Computed values

HSE06 gives cubic NiPt7 (Fm-3m) (-3% [111] uniaxial strain) a net magnetization of 0.44 Bohr magnetons per atom.